Calculated properties

crystal	space group	functional	remark	E$_f$ [eV per atom]	measured
trigonal C$_3$Si$_3$Sn$_2$	P3m1	DFT (r2SCAN)	-	1.2	-
trigonal GaIn$_5$P$_6$	P3m1	DFT (PBE)	-	-0.2	-
rhombohedral HfN$_4$Nb$_3$	R$\bar{3}$m	vdW-DF-cx	doubtful: it includes the strain energy of another functional's geometry	-1.6	-
PbReS2Se2	P3m1	SevenNet-0 (machine-learned potential)	doubtful: it includes the strain energy of another functional's geometry	-0.1	-
trigonal Si$_2$Sn	P3m1	DFT (PBE)	-	0.2	-
KLaMoO4	P4/nmm	DFT (PBEsol)	-	-2.4	-
monoclinic CdMg$_2$O$_6$Zn$_3$	Cm	revPBE	-	-1.7	-
PtNi3SiGe3	Pm	optB86b-vdW	doubtful: it includes the strain energy of another functional's geometry	-0.4	-
orthorhombic GeO$_6$Ti$_2$	C222	DFT (PBE)	-	-2.6	-
monoclinic CoSi$_8$Ti$_7$	Pm	DFT (LDA)	doubtful: it includes the strain energy of another functional's geometry	-0.7	-
monoclinic N$_3$TiZr$_2$	P2$_1$/m	PW91	doubtful: it includes the strain energy of another functional's geometry	-1.7	-
trigonal CuGaO$_2$ (copper gallium oxide)	P3m1	DFT (LDA)	-	-1.3	-
orthorhombic AlBNSb	Pmm2	PET-MAD-S 1.6 (machine-learned potential)	-	0.0	-
high-temperature barium germanate	-	DFT (r2SCAN)	-	-2.5	-
rhombohedral SeTe$_3$Zn$_4$	R3m	PBEsol+D3	doubtful: it includes the strain energy of another functional's geometry	-0.3	-
trigonal Bi$_4$PbTe$_7$	P$\bar{3}$m1	MACE-MPA-0 (machine-learned potential)	doubtful: it includes the strain energy of another functional's geometry	-0.3	formation enthalpy -253 kJ/mol (298 K)